Computed values

SnTa₃S₆ (space group P6₃/mcm), (0001) surface plane | r²SCAN | WF: 4.21 eV